DFT results

When unstrained MgMn2O4 (phase not stated) is measured, the saturation moment per atom is 0.029 μB (4.2 K, approximate). OFR2 gives magnesium manganese(III) oxide (space group Fd-3m) (same cell size and shape as MgNi2O4) a net magnetic moment of 1.09 μB per atom.
r2SCAN predicts that FeAg8 (space group I4/mmm) has a net magnetic moment of 0.34 μB per atom.
r2SCAN predicts that UCu2P2 (space group P-3m1) (biaxially strained by +2.25% in the (10-10) plane, cell otherwise fixed) has a net magnetic moment of 0.40 μB per atom.
BEEF-vdW gives Cd2FeHgTe4 (space group Pmm2) (uniaxial strain ∥ [010]: +1.5%) a net magnetic moment of 0.00 μB per atom.
LDA (VWN) predicts that Mn3Co2Pt3Ni4 (space group P2/m) (under +3.38% shear between [100] and [010]) has a net magnetic moment of 1.19 μB per atom.
PBEsol gives Re2Co2Pd2GaAl (space group P-4m2) a net magnetic moment of 0.32 μB per atom.
r2SCAN predicts that Zn5Mn2Sb (space group I4mm) (remark: not the ground state) has a net magnetic moment of 0.00 μB per atom.
WC predicts that MnRhZn6 (space group Fm-3m) has a net magnetic moment of 0.31 μB per atom.